compound & space group & functional & average distance between Ir and its 10 nearest neighbours [Å] \\
\hline
Ni$_{3}$Fe$_{6}$RuIr$_{2}$ & Cmmm & DFT (PBEsol) & 2.567 \\